Compound, Space group, Case, Theory, Remark, Result, experiment
Pd₃TeS₃Se₂, P3m1, -, r2SCAN+D3(BJ), -, ΔH_f -0.31 eV atom⁻¹, -
CuGe₂As₃, Cc, at p = 2 GPa, r²SCAN, -, d_max from Cu to its first coordination shell 2.339 angstrom; relative volume variation -2.553 %, -
Tl2SbBi, F-43m, -, SCAN+rVV10, -, density of electronic states g(E) within roughly 0.4 eV on either side of the Fermi level 0.211 states/eV per atom, -
intermetallic WPt₄Ag₃, I4/mmm, -, EAM (force field), -, average volume per atom 15.8 Å³ per atom, -
zirconium scandium boride ZrScB₄, P6/mmm, -, LDA, -, ΔH_f -1.02 eV atom⁻¹, -
Bi₂GeO₅, Cmc2₁, "biaxial ε_∥ = +1.5%, (001) plane", HSE06, -, computed E_g (direct) 3.857 eV, "Bi2GeO5 (orthorhombic, Cmc21): optical gap 3.35 eV (powder, nanostructure, from absorption edge near 370 nm, nanosheet microflowers, UV-vis diffuse reflectance)"
magnesium cadmium mercury sulfide MgCdHg₄S₆, Cm, -, revM11, -, computed band-gap energy 5.91 eV, -
HgSr₂AsSb, Cmc2₁, -, r²SCAN, -, ΔH_f -1.01 eV atom⁻¹, -
intermetallic CaSc₂Pt₃, P4/mmm, -, MACE-MPA-0 (machine-learned potential), -, incompressibility 92 GPa, -
Ir7Ni, Fm-3m, -, HSE06, doubtful: it includes the strain energy of another functional's geometry, ΔH_f -0.03 eV atom⁻¹, -
molybdenum tungsten silicide MoWSi₄, P4/nmm, -, AM05, -, density of electronic states g(E) within roughly 0.4 eV on either side of the Fermi level 0.112 states/eV per atom, -
intermetallic Co₄ZnAl₃, P4/mmm, cell parameters taken from Co₄ZnGa₃, PBEsol, -, second-order elastic constant C33 291.6 GPa; second-order elastic constant C44 144.3 GPa; Voigt-Reuss-Hill Poisson ratio ν_VRH 0.236; longitudinal wave speed c_L in a polycrystal 6.951 km s⁻¹; transverse wave speed c_T in a polycrystalline solid 4.083 km s⁻¹; Debye temperature Θ_D from the average sound velocity 598.8 K, -
intermetallic Au₃Ni₄, C2/m, ferromagnetic order, TM, -, computed band-gap energy 0.00 eV, -
La2Co2Pb, R-3m, -, HSE06, -, average volume per atom 30.0 Å³ per atom, -
Mg2PbCl6, P-31m, +3% biaxial strain in the (0001) plane, HSE06, -, computed E_g (direct) 5.143 eV; total energy per atom referenced to zero strain 8.236 meV/atom; mean in-plane normal stress in the tension-positive convention 1.750 GPa, -
intermetallic Ru₂CoAl₂, I4/mmm, -, PBEsol, -, average volume per atom 13.1 Å³ per atom, -
lead magnesium zinc sulfide Pb₂MgZnS₄, Pmm2, -, SevenNet-0 (machine-learned potential), -, lowest zone-center optical phonon frequency (negative if imaginary) -124.8 cm^-1, -
α-TeO₂, -, -, PBEsol, -, median optical transition energy 5.526 eV, -
intermetallic Co₂Ag₂Ir₃, Cm, "biaxial ε_∥ = +1.6%, (001) plane", HSE06, doubtful: it relaxed to a cell whose proportions differ from the given one's by over 8%, density of electronic states g(E) within roughly 0.2 eV on either side of the Fermi level 0.346 states/eV per atom; spin polarization near the Fermi level -4.55 %; largest atomic spin magnetic moment 2.354 μB; total energy per atom referenced to zero strain 5.591 meV/atom; mean in-plane normal stress in the tension-positive convention 3.621 GPa, -
nickel antimonide Ni₃Sb₄, C2/m, at p = 2.5 GPa, PBEsol+DMFT, -, maximum long-time d-shell magnetic moment in the paramagnetic phase 0.051 μB; largest instantaneous d-electron local moment 0.960 μB; quasiparticle mass renormalization 1.172, -
intermetallic AgIn₈, I4/mmm, -, BLYP, -, density of electronic states g(E) within roughly 0.2 eV on either side of the Fermi level 0.461 states/eV per atom, -
Fe3Ir, P63/mmc, -1.5% biaxial strain in the (0001) plane, revTPSS, -, density of electronic states g(E) within roughly 0.2 eV on either side of the Fermi level 1.200 states/eV per atom, -
potassium copper hydride KCuH₃, I4/mmm, -, HSEsol, -, average volume per atom 12.0 Å³ per atom, -
Ta7VAu4, I4mm, -, PBEsol, -, density of electronic states g(E) within roughly 0.4 eV on either side of the Fermi level 0.731 states/eV per atom, -
ScGeTe₄, Cmc2₁, at p = 1.5 GPa, r2SCAN+rVV10, -, average volume per atom 28.4 Å³ per atom, -
intermetallic Sc₄Co₂NiZn, R3̄m, +4.5% strain applied along the [11̄00] axis, r²SCAN, -, average transverse strain -1.321 %, -
intermetallic TiMnFePt, F4̄3m, "biaxial ε_∥ = +1.5%, (001) plane", rVV10, -, orbital part of the moment on the most strongly magnetic element 0.036 μB; total energy per atom referenced to zero strain 2.791 meV/atom; mean in-plane normal stress in the tension-positive convention 2.306 GPa, -
BaLi4Bi2, R-3m, -, HSE06, -, computed band-gap energy 0.87 eV, -
intermetallic FeNb₂Ga₂, P4/mbm, -, PET-OMat-S (machine-learned potential), without LO-TO splitting, ω_max(Γ) 306 cm^-1, -
SrCaY4O8, F-43m, -, PBEsol, -, ΔH_f -3.43 eV atom⁻¹, -
beryllium manganese sulfide BeMnS₂, I4̄2d, at p = 4.5 GPa, DSH, -, computed band-gap energy 4.13 eV, -
silver nickel tin sulfide Ag₂NiSnS₄, I4̄, -, mBEEF, -, net magnetic moment μ 0.00 μB per atom, -